Simulation summary

tetragonal VCu₈ in I4/mmm | PBEsol+SOC | net moment: 0.28 μB/atom
orthorhombic Rh₂Ni₃ in Immm | BEEF-vdW (remark: doubtful) | net moment: 0.61 μB/atom
trigonal Fe₃Co₄Pt₃ in P3m1 | MACE-MPA-0 (machine-learned potential) | shear modulus (Hill average): 57.92 GPa | Young's modulus (Hill average): 157.6 GPa | elastic constant C11: 298.4 GPa | elastic constant C12: 192.1 GPa | elastic constant C13: 111.1 GPa | elastic constant C33: 287.1 GPa
C8H9NSe in P-1, +1.5% biaxial strain in the (001) plane, other dimensions held | HSEsol | mean electron mass: 1.38 m_e
TaZrSe2 in P63/mmc | SevenNet-l3i5 (machine-learned potential) | shear modulus (Hill average): 30.67 GPa | Young's modulus (Hill average): 83.73 GPa | elastic constant C11: 171.3 GPa | elastic constant C12: 74.98 GPa | elastic constant C13: 37.41 GPa | elastic constant C33: 302.3 GPa
tetragonal LaZnAl₂Sn in I4mm | HSE03 | density of states within about 0.2 eV of the Fermi level: 0.457 states/eV per atom
tetragonal MnRu₄Ge₃ in I4/mmm | DFT (PBEsol) | transverse speed of sound in a polycrystal: 2.995 km/s | elastic Debye temperature: 422.0 K
tetragonal Ti₅Ni₃ in P4/mmm | SevenNet-0 (machine-learned potential) | energy of formation: -0.36 eV/atom
SrVAsO6 in P312 | PET-MAD-S 1.6 (machine-learned potential) | volume: 12.6 Å³/atom
orthorhombic NbAs (niobium monoarsenide) in Pnma, lattice fixed to that of MoAs | DFT (PBEsol) | density of states within about 0.2 eV of the Fermi level: 0.349 states/eV per atom
tetragonal Zr₂N₂O in I4/mmm, (100) plane strained biaxially by +2% | HSE06 hybrid DFT (remark: doubtful) | mean electron mass: 0.38 m_e
Ba2SrRuS6 in I4/m, at 4.5 GPa | PET-OMat-S (machine-learned potential) | volume: 23.6 Å³/atom